Simulation summary

| formula | space group | functional | result |
|---|---|---|---|
| Ba2BiSb2 | Immm | phonons alone in PBEsol, at 300 K | 300 K mean free path of conduction electrons 2.9 nm |
| MoMn2B4 | Immm | r2SCAN | magnetic moment per atom 0.61 μ_B/atom |